Computed values

ytterbium oxysulfide (space group P-3m1), P = 12 GPa by DD-PBE0 (remark: 4f levels left out) → calculated band gap 4.62 eV